First-principles data

CH3CH2I(a) → C2H5(a) + I(a) on the Ir(111) surface with a preadsorbed chlorine density of 7.8 atoms/nm², A = 1.03 nm² by optB88-vdW//rev-vdW-DF2 (remark: the same calculation in rev-vdW-DF2 missed its lab check on clean surfaces' barriers; the layer rearranges into a higher form than its reference, and a lower one may exist; the barrier may be too high, as the path starts above the reactants' lowest state; the search may have missed a lower arrangement of the layer; a lower path, on which other bonds change too, may exist) -> reverse reaction barrier with respect to separately adsorbed products 1.87 eV
the reaction HCl* → Cl* + H* on Si-terminated PtSi(011) (axes b < a < c) precovered with 6.3 Cl per nm², 1.58 nm² cell by r2SCAN+rVV10//rev-vdW-DF2 (remark: the same calculation in rev-vdW-DF2 missed its lab check on clean surfaces' barriers; the layer rearranges into a higher form than its reference, and a lower one may exist; the surface itself rearranges) -> reverse reaction barrier with respect to separately adsorbed products 0.78 eV
the reaction SiH3CH3* → CH3* + SiH3* on Si-terminated MnP-type RhSi(011) (axes b < a < c) precovered with 8.8 Cl per nm², 1.58 nm² cell by RPBE//rev-vdW-DF2 (remark: the saddle has no imaginary mode on a rigid slab) -> reverse reaction barrier with respect to separately adsorbed products 1.11 eV, energy of the activated complex relative to the reactant in the gas phase 2.20 eV
C54-TiSi2(111) surface step SiH2I2(a) → SiH2I(a) + I(a) (Si-terminated, 3.7 N(CH3)2/nm² preadsorbed), A = 1.36 nm² by r2SCAN+rVV10//rev-vdW-DF2 (remark: the same calculation in rev-vdW-DF2 missed its lab check on clean surfaces' barriers; the layer rearranges into a higher form than its reference, and a lower one may exist) -> reverse reaction barrier with respect to separately adsorbed products 1.18 eV
the reaction SiHI2* → SiI2* + H* on Si-terminated Mo3Si(110) precovered with 5.9 O per nm², 1.35 nm² cell by RPBE//rev-vdW-DF2 (remark: the layer rearranges into a higher form than its reference, and a lower one may exist; an adsorbed state may be short-lived) -> reverse reaction barrier with respect to separately adsorbed products 0.38 eV
elementary step NH3* + Br* ⟶ NH2* + HBr* on Br-precovered Mo(321) at 6.3 Br per nm², A = 1.11 nm² by r2SCAN+rVV10//rev-vdW-DF2 (remark: the same calculation in rev-vdW-DF2 missed its lab check on clean surfaces' barriers) -> reverse reaction barrier with respect to separately adsorbed products 0.42 eV
surface reaction N2O_ads → NO_ads + N_ads on Ru(0001) with 9.8 × 10¹⁴ cm⁻² of preadsorbed CO, A = 1.02 nm² by RPBE//rev-vdW-DF2 (remark: the barrier may be too high, as the path starts above the reactants' lowest state) -> reverse reaction barrier with respect to separately adsorbed products 1.81 eV, energy of the activated complex relative to the reactant in the gas phase 0.73 eV, change in transition-state energy from the clean surface, with both energies relative to the gas 0.88 eV
CH3CH2I* decomposition to C2H5* and I* on the (111) face of rhodium carrying 1.9 acetylacetonate groups per square nanometer, 1.57 nm² cell, acac: acetylacetonate by RPBE//rev-vdW-DF2 -> reverse reaction barrier with respect to separately adsorbed products 1.75 eV
reaction SiH2I2* → SiHI2* + H* on Si-terminated NbSi2(10-12) precovered with 3.9 N(CH3)2 per nm², A = 1.53 nm² by r2SCAN+rVV10//rev-vdW-DF2 (remark: the same calculation in rev-vdW-DF2 missed its lab check on clean surfaces' barriers; the surface itself rearranges; a bond is so stretched that an adsorbate may be little more than its pieces; the layer rearranges into a higher form than its reference, and a lower one may exist; an adsorbed state may be short-lived; only an estimate, as no saddle converged) -> reverse reaction barrier with respect to separately adsorbed products 1.12 eV
Cl loss from adsorbed SiHCl3 to give SiHCl2* and Cl* on the Ni/Si termination of NiSi(111) after preadsorption of 8.6 CO/nm², A = 1.16 nm² by rev-vdW-DF2 (remark: this method missed its lab check on clean surfaces' barriers; the surface itself rearranges; the layer rearranges into a higher form than its reference, and a lower one may exist; the barrier may be too high, as the path starts above the reactants' lowest state; further bonds break past the saddle) -> reverse reaction barrier with respect to separately adsorbed products 2.50 eV
SiH2Cl2(a) → SiHCl2(a) + H(a) on Si-terminated NiSi2(111) predosed to a coverage of 15.6 Ni atoms/nm², A = 1.15 nm² by r2SCAN+rVV10//rev-vdW-DF2 (remark: the same calculation in rev-vdW-DF2 missed its lab check on clean surfaces' barriers) -> reverse reaction barrier with respect to separately adsorbed products 0.18 eV, energy of the activated complex relative to the reactant in the gas phase -2.11 eV
reaction Si2H6* → 2 SiH3* on Co/Si-terminated CoSi(100) precovered with 0.6 iPr-dad per nm², 1.56 nm² cell, iPr-dad: 1,4-diisopropyl-1,4-diazabutadiene by RPBE//rev-vdW-DF2 -> reverse reaction barrier with respect to separately adsorbed products 0.88 eV, energy of the activated complex relative to the reactant in the gas phase -0.69 eV
the reaction Al(CH3)3* → Al(CH3)2* + CH3* on Al-terminated RuAl(100) precovered with 1.9 PF3 per nm², 1.07 nm² cell by rev-vdW-DF2 (remark: this method missed its lab check on clean surfaces' barriers) -> reverse reaction barrier with respect to separately adsorbed products 0.38 eV, energy of the activated complex relative to the reactant in the gas phase -1.00 eV, change in transition-state energy from the clean surface, with both energies relative to the gas -0.45 eV
the reaction HCl* → Cl* + H* on Ni-terminated δ-Ni2Si(100) (axes b < a < c) precovered with 5.7 Cl per nm², 1.05 nm² cell by optB88-vdW//rev-vdW-DF2 (remark: the same calculation in rev-vdW-DF2 missed its lab check on clean surfaces' barriers) -> reverse reaction barrier with respect to separately adsorbed products 0.83 eV
reaction Si2H6* → 2 SiH3* on Ru/Si-terminated CsCl-type RuSi(110) precovered with 2.1 tmm per nm², 0.97 nm² cell, tmm: trimethylenemethane by RPBE//rev-vdW-DF2 -> reverse reaction barrier with respect to separately adsorbed products 1.44 eV, energy of the activated complex relative to the reactant in the gas phase -0.42 eV, change in transition-state energy from the clean surface, with both energies relative to the gas 0.42 eV
SiH4* + I* → SiH3* + HI* on Si-terminated tetragonal MoSi2(112) at a precoverage of 5.6 I/nm², A = 1.24 nm² by rev-vdW-DF2 (remark: this method missed its lab check on clean surfaces' barriers; the surface itself rearranges; the search may have missed a lower arrangement of the layer) -> reverse reaction barrier with respect to separately adsorbed products 0.94 eV, change in transition-state energy from the clean surface, with both energies relative to the gas 1.31 eV
the reaction dmap* → CH3N(CH3)CH2C(CH3)O* + H* on Al/Ni-terminated NiAl(110) precovered with 2.4 dmap per nm², 1.64 nm² cell, dmap: 1-dimethylamino-2-propoxide by rev-vdW-DF2 (remark: this method missed its lab check on clean surfaces' barriers; the layer rearranges into a lower form than its reference; the layer has a lower arrangement that the search missed; the layer rearranges into a higher form than its reference, and a lower one may exist) -> reverse reaction barrier with respect to separately adsorbed products 0.59 eV
reaction Ir(CH2CHCH)* → Ir* + CH2CHCH* on Si-terminated IrSi(011) (axes b < a < c) precovered with 15.3 Si per nm², A = 1.57 nm² by rev-vdW-DF2 (remark: this method missed its lab check on clean surfaces' barriers; the surface itself rearranges; an adsorbed state may be short-lived; the layer is metastable; the barrier may be too low, as DFT didn't follow the whole path) -> reverse reaction barrier with respect to separately adsorbed products 1.12 eV
reaction Si2H6* → 2 SiH3* on Si-terminated CoSi2(111) precovered with 1.3 iPr-amd per nm², 1.49 nm² cell, iPr-amd: N,N'-diisopropylacetamidinate by RPBE//rev-vdW-DF2 -> reverse reaction barrier with respect to separately adsorbed products 2.58 eV, energy of the activated complex relative to the reactant in the gas phase 2.34 eV
the reaction W(cyclo[CCHCHCHCHCH])* → W* + cyclo[CCHCHCHCHCH]* on Si-terminated tetragonal WSi2(112) precovered with 14.5 Si per nm², 1.24 nm² cell by RPBE//rev-vdW-DF2 (remark: an adsorbed state may be short-lived; the surface itself rearranges; the layer rearranges into a lower form than its reference; the search may have missed a lower arrangement of the layer) -> reverse reaction barrier with respect to separately adsorbed products 1.12 eV